| crystal | symmetry | case | method | E$_{vac}$ − E$_{VBM}$ [eV] |
|---|---|---|---|---|
| In$_2$SiS$_3$ | P$\bar{1}$ | atomically thin sheet, 3 layers thick | HSE06 hybrid DFT | 5.11 |